Task: estimate the r2SCAN meta-GGA result for a P dopant on a Ti site in rhombohedral BaTiO3.
Answer: minimum P–O interatomic distance in charge state +1 1.54 Å and magnitude of the P displacement from its lattice site for defect charge +1 0.52 Å

Task: estimate the HSE06 hybrid DFT result for a P dopant on an O site in ordered Hf0.5Zr0.5O2 in Cmmm, No. 65 (site 4g, first coordination shell of 1 Hf and 2 Zr, d_avg = 2.10 Å).
Answer: minimum P–O interatomic distance in charge state +7 1.54 Å and magnitude of the P displacement from its lattice site for defect charge +7 1.85 Å